TASK gives C4H5BrN2O [P-1] a calculated E$_{gap}$ of 4.7 eV.

HSE06 predicts that AgPd7Al8 [Cm] has a calculated E$_{gap}$ of 0.0 eV.

optB88-vdW predicts that tetragonal GaIr$_4$Sc$_5$ [No. 123] has a calculated E$_{gap}$ of 0.0 eV.

DD-r2SCANH predicts that BeHgZn3Te5 [Imm2] has a calculated E$_{gap}$ of 1.9 eV.

HISS gives CoAg [P4/nmm] (on the lattice of CoPt) a calculated E$_{gap}$ of 0.0 eV.

HSE06+D3 gives trigonal Al$_2$Ga$_6$Se$_5$S$_3$ [No. 156] a calculated E$_{gap}$ of 1.9 eV.

LDA predicts that monoclinic ScSb$_3$Se$_4$Te$_2$ [No. 8] (-3% uniaxial strain along [010]) has a calculated E$_{gap}$ of 0.4 eV.

HSE06 predicts that orthorhombic thallium lead trichloride [No. 62] (on the lattice of TlPbBr3) (remark: doubtful: a control may not isolate what it is meant to, or may not be quite as described) has a calculated E$_{gap}$ of 4.1 eV.

rMS-RPBEl gives Fe2Pt4SeS3 [Cm] a calculated E$_{gap}$ of 0.0 eV.

HSE06 predicts that ZrPtSi [Pnma] has a calculated E$_{gap}$ of 0.0 eV.

DD-r2SCANH predicts that tetragonal beryllium sulfide [No. 136] has a calculated E$_{gap}$ of 4.9 eV. As measured, BeS (F-43m) has a band gap of 5.5 eV.

DD-PBE0 predicts that monoclinic HgZnMg$_2$Se$_4$ [No. 8] (+2% uniaxial strain along [100], other dimensions held) has a calculated E$_{gap}$ of 1.8 eV.